Crystal & Symmetry & Theory & Remark & Highest zone-center phonon frequency [cm-1] \\
\hline
Sc3ZnAsTe4 & P1 & PET-OMAD-S (machine-learned potential) & without LO-TO splitting & 273 \\
Ca2Ti2O5 & P4/mmm & SevenNet-l3i5 (machine-learned potential) & without LO-TO splitting & 559 \\
Sc2TiC3 & P-3m1 & MACE-MPA-0 (machine-learned potential) & without LO-TO splitting & 578 \\
NiMnFe2 & Fm-3m & PBEsol & without LO-TO splitting & 253 \\
Ba4Ni & Fdd2 & PET-OMat-S (machine-learned potential) & without LO-TO splitting & 108 \\
Ag2SrSeTe & P3m1 & PBEsol & without LO-TO splitting & 151 \\
AlAuTe2 & I-42d & optPBE-vdW & without LO-TO splitting & 294 \\
AgNi5Se & P4/mmm & SevenNet-0 (machine-learned potential) & without LO-TO splitting & 238 \\